PtS2 (space group R-3m) / r2SCAN+D4 / calculated band gap: 1.2 eV [experiment: PtS2 (P-3m1): band gap = 0.95 eV (layer-type structure)]
ordered Sn0.5Si0.5 (space group F-43m) / r2SCAN meta-GGA / shear modulus: 42 GPa / Young's modulus: 103 GPa
Ru3O8 (space group Pmma) / r2SCAN meta-GGA / formation energy: -0.9 eV/atom
Ni2Al (space group Fm-3m) / DFT (PBEsol) / magnetic moment: 0.0 μB/atom